crystal, space group, method, result
PdAg2Au, P4/mmm, DFT (r2SCAN), 4d-projected electron count per Pd site in the occupied bands 9.5; band center ε_4d − EF of occupied Pd states -2.03 eV; 4d-projected electron count per Ag site in the occupied bands 9.9; band center ε_4d − EF of occupied Ag states -4.43 eV; 5d-projected electron count per Au site in the occupied bands 9.8; band center ε_5d − EF of occupied Au states -4.12 eV
Sr2Cu2CoO2S2, I4/mmm, DFT (r2SCAN), ab-plane effective electron mass 1.9 mₑ; electron m* (∥ c) 0.83 mₑ
Pd4SnSe8, F-43m, DFT (r2SCAN), volume-normalized absorption cross section of a small nanosphere in water (400–700 nm) 19 μm²/μm³; volume-normalized absorption cross section of a small nanosphere in water (700–1350 nm) 10 μm²/μm³
Sc8CSe3S4, R-3m, DFT (r2SCAN), CIELAB lightness L* 57; redness (a*) 16; CIE 1976 b* coordinate 3; CIELAB chroma C* 16
Cu3InTiS4, P21/m, DFT (r2SCAN), average Cu Bader charge 0.47 e; average In Bader charge 0.75 e; average Ti Bader charge 1.70 e; average S Bader charge -0.97 e
Ba2PbCeO6, R-3, DFT (r2SCAN), electron density-of-states effective mass 23 mₑ; conduction-band effective DOS at room temperature 2.8e+21 per cm³; energy separation to the next conduction band 0.04 eV; effective mass of holes 1.4 mₑ; DOS effective mass m*_DOS (holes) 7.3 mₑ; effective density of states for holes at room temperature 5e+20 per cm³
Nb3Se2, I4/mmm, r²SCAN+rVV10, stiffness matrix element C11 291 GPa; stiffness matrix element C12 89.6 GPa; stiffness matrix element C13 17.6 GPa; stiffness matrix element C33 63.0 GPa; stiffness matrix element C44 16.4 GPa; stiffness matrix element C66 107 GPa
YMg11Zn, C2/m, DFT (r2SCAN), Vzz at the Y nucleus 1.70 ×10²¹ V/m²; EFG asymmetry parameter η at the Y site 0.74; Vzz at the Zn nucleus -1.57 ×10²¹ V/m²; EFG asymmetry parameter η at the Zn site 0.41; modulus of the zinc nuclear quadrupole coupling e²Qq/h 4.62 MHz; highest Zn NQR frequency 1.34 MHz
NbRu6Al5, Immm, DFT (r2SCAN), stiffness matrix element C11 387 GPa; stiffness matrix element C12 158 GPa; stiffness matrix element C13 137 GPa; stiffness matrix element C22 377 GPa; stiffness matrix element C23 158 GPa; stiffness matrix element C33 390 GPa
La2Ir3Ga, R-3m, DFT (r2SCAN), average La Bader charge 1.41 e; average Ir Bader charge -1.05 e; average Ga Bader charge 0.33 e
Nb14ZnSn, P4/mmm, DFT (r2SCAN), DOS at the Fermi level (SOC included) 1.09 per eV per atom
ZrMnIr2, P4/mmm, DFT (r2SCAN), plasma frequency ωp 4.38 eV; RMS Fermi velocity 6.28 ×10⁵ m/s; resistivity–mean free path product (ρλ) 16.9 ×10⁻¹⁶ Ω m²; smallest principal plasma frequency 4.07 eV; ħω_p (max) 4.94 eV; ρλ product along the best axis 13.1 ×10⁻¹⁶ Ω m²
Tl3Ba2USe6, C2/m, r²SCAN+rVV10 shifted to the HSE06 gap, zero-frequency electronic refractive index 2.63; high-frequency relative permittivity 6.92; refractive index at 589 nm 3.14; Δn(λ → ∞) 0.093; birefringence at a wavelength of 589 nm 0.312; direct absorption edge (α = 1 μm⁻¹) 2.08 eV
WMnCo2, P4/mmm, DFT (r2SCAN), Vzz at the W nucleus -10.0 ×10²¹ V/m²; EFG asymmetry parameter η at the W site 0.00; Vzz at the Mn nucleus 0.46 ×10²¹ V/m²; EFG asymmetry parameter η at the Mn site 0.00; modulus of the manganese nuclear quadrupole coupling e²Qq/h 3.64 MHz; highest Mn NQR frequency 1.09 MHz
AmI2, P21/c, r²SCAN+rVV10, bulk modulus B0 20 GPa
Ag3TeSe2, C2/m, r²SCAN+rVV10, 4p-projected electron count per Se site in the occupied bands 4.6; band center ε_4p − EF of occupied Se states -3.09 eV
Sc4GeSiC, Cmcm, DFT (r2SCAN), stiffness matrix element C11 191 GPa; stiffness matrix element C12 40.9 GPa; stiffness matrix element C13 62.7 GPa; stiffness matrix element C22 213 GPa; stiffness matrix element C23 40.9 GPa; stiffness matrix element C33 191 GPa
LaSbO3, P21/m, r²SCAN+rVV10, 5p-projected electron count per Sb site in the occupied bands 1.6; occupied Sb 5p band center relative to the valence band maximum -4.23 eV; 2p-projected electron count per O site in the occupied bands 4.9; occupied O 2p band center relative to the valence band maximum -3.22 eV
Cu3P11, Cm, DFT (r2SCAN), bulk modulus B0 73 GPa
W2MoSe2S4, P3m1, r²SCAN+rVV10, mh* (ab plane) 0.71 mₑ; effective mass of holes in the c direction 2.5 mₑ
Zr5Al3S, P63/mcm, DFT (r2SCAN), modulus of the sulfur nuclear quadrupole coupling e²Qq/h 5.10 MHz; highest S NQR frequency 2.55 MHz
KAgHgSe2, C2/m, r²SCAN+rVV10 shifted to the HSE06 gap, zero-frequency electronic refractive index 2.61; high-frequency relative permittivity 6.81; refractive index at 589 nm 2.86; Δn(λ → ∞) 0.649; birefringence at a wavelength of 589 nm 0.725; direct absorption edge (α = 1 μm⁻¹) 0.95 eV
LaRhZnIn3, Pmma, DFT (r2SCAN), plasma frequency ωp 3.61 eV; RMS Fermi velocity 5.73 ×10⁵ m/s; resistivity–mean free path product (ρλ) 22.6 ×10⁻¹⁶ Ω m²; smallest principal plasma frequency 3.21 eV; ħω_p (max) 4.06 eV; ρλ product along the best axis 17.6 ×10⁻¹⁶ Ω m²
Y13Al2, P-1, DFT (r2SCAN), heat of formation -0.03 eV/atom